We ran GW (G₀W₀@PBE) on CrW2Se4Te2 (space group No. 156) (+1.5% biaxial strain in the (0001) plane, other dimensions held) and found that its theoretical smallest direct gap is 0.627 eV. When AlInSc3N5 (space group No. 160) is calculated with DFT (LDA), the theoretical band gap is 0.79 eV. When La5Cd2Sn (space group I4/mcm) (on the lattice of La5Zn2Sn) is calculated with SCAN+rVV10, the theoretical band gap is 0.00 eV. When Na2HI (space group No. 123) is calculated with MS0, the onset of strong absorption (10 per μm) is 4.200 eV, the reflectance at 589 nm is 8.359 %, the refractive index at 589 nm is 1.813, the extinction coefficient at 589 nm is 0.000, the refractive index at 193 nm is 1.842 and the extinction coefficient at 193 nm is 0.623.